Within DD-PBE0, interstitial H in amorphous In-Ga-Zn oxide (In:Ga:Zn = 3:1:2) (168-atom sample no. 4, Fermi level at the conduction band minimum, against ½H2) (remark: a learned potential made the glass; not checked against measurements) is found to have an E_f at the most stable site (q = +1) of -1.05 eV and a lowest formation energy over sites at charge -1, considering only hydride configurations at -1 of 0.54 eV.